crystal; case; theory; remark; result
CH2CHCHCCH2 adsorbed on Si-terminated PtSi(011) (axes b < a < c); -; r2SCAN+rVV10//rev-vdW-DF2; the same calculation in rev-vdW-DF2 missed its lab check; "adsorption energy, with more negative values meaning stronger binding -3.37 eV; formation energy w.r.t. CH4(g) + H2(g) 4.64 eV"
NH3 adsorbed on α-cristobalite SiO2(101) with 4.9 Si-H per nm²; coverage 0.61 per nm², intact; ωB97M-V//r2SCAN+rVV10; not checked against measurements; Ead (negative values indicate attraction to the surface) -0.25 eV
Al(Me-amd)(C2H5)2 surface species on Al/Sc-terminated Al3Sc(111); Me-amd: N,N'-dimethylacetamidinate; rev-vdW-DF2; this method missed its lab check; "adsorption energy, with more negative values meaning stronger binding -1.44 eV; ΔE_form (ref. Al(s), CH4(g), NH3(g), H2(g)) 4.69 eV"
XeF2 adsorbed on Si0.5Ge0.5(100)-(2×1), with one Cl on each dimer atom; coverage 0.82 per nm², intact; HSE06-D3//r2SCAN+rVV10; "not checked against measurements; one random arrangement of the alloy; at best metastable, as a reacted form is lower in r2SCAN+rVV10"; Ead (negative values indicate attraction to the surface) -0.36 eV
hydroxylated α-Al2O3(1-102) with 4.1 terminal OH and 4.1 bridging OH per nm², with AlCl3 adsorbed; coverage 0.82 per nm², intact; r2SCAN+rVV10; "not checked against measurements; partly dissociated, with a bond stretched by over 18%; counts from the monomer, though the vapour can be largely dimers; a bond of the surface opens"; Ead (negative values indicate attraction to the surface) -3.47 eV
adsorbed Br atom on the Si-terminated HfSi(210) surface (b < c < a); -; RPBE//rev-vdW-DF2; the same calculation in rev-vdW-DF2 missed its lab check; "adsorption energy, with more negative values meaning stronger binding -3.09 eV; formation energy w.r.t. HBr(g) + H2(g) -1.50 eV"
C2H4 adsorbed on the O-precovered Al-terminated θ-CuAl2(001) surface (10.9 O atoms/nm²); 1.46 nm² cell; RPBE//rev-vdW-DF2; "the same calculation in rev-vdW-DF2 missed its lab check on clean surfaces; the surface itself rearranges; the layer rearranges into a higher form than its reference, and a lower one may exist; the layer has a lower arrangement that the search missed; may include a further rebuilding of the surface"; "adsorption energy, with more negative values meaning stronger binding 0.31 eV; ΔE_ads relative to the clean surface (positive = weaker adsorption) 1.00 eV"
CH2 adsorbed on hydroxylated anatase TiO2(001), with 4.7 terminal OH per nm²; coverage 0.78 per nm², intact; RPBE-D3//r2SCAN+rVV10; "not checked against measurements; the real surface's reconstruction is left out; at best metastable, as a reacted form is lower in r2SCAN+rVV10"; Ead (negative values indicate attraction to the surface) -2.41 eV
cyclo[CH2CH2CH2CH2CHCH] adsorbed on Cu(111); -; optB88-vdW//rev-vdW-DF2; the same calculation in rev-vdW-DF2 missed its lab check; "adsorption energy, with more negative values meaning stronger binding -0.71 eV; formation energy w.r.t. CH4(g) + H2(g) 4.50 eV"
methanol adsorbed on clean Ni(111); coverage 1.20 per nm², intact; r2SCAN+rVV10; this method missed its lab check; Ead (negative values indicate attraction to the surface) -0.75 eV
TaCl5 over fluorinated m-HfO2(001) (7.6 F_br per nm²); coverage 0.95 per nm², intact; ωB97M-V//r2SCAN+rVV10; "not checked against measurements; one of several forms of this termination; the surface is metastable, as it has a lower form"; Ead (negative values indicate attraction to the surface) -2.05 eV
SiFI3/CoSi(100) with mixed Co/Si termination; -; rev-vdW-DF2; this method missed its lab check; "adsorption energy, with more negative values meaning stronger binding -2.84 eV; E_f (vs. HF(g), SiH4(g), HI(g), H2(g)) -6.01 eV"